According to MS0, Zn2SiGeP2Sb2 (P1, no. 1) (1 + 1 superlattice) (remark: doubtful: it includes the strain energy of another functional's geometry) has a formation energy per atom of -0.08 eV atom⁻¹. At the DFT-HSE06 level, MgSiAsP (I212121) (1 + 1 superlattice) shows a formation energy per atom of -0.45 eV atom⁻¹.